Computed values

Task: estimate the r2SCAN with semicore states result for an O atom (bonded to 1 In and 2 Ga at 1.84 to 2.09 Å) in a-InGaZnO<sub>4</sub> model prepared by cooling at 3 K/ps (undefected host, quenched structure no. 7) (remark: such values missed their lab check; a learned potential made the glass).
Answer: quadrupole coupling C_Q of ¹⁷O 5.88 MHz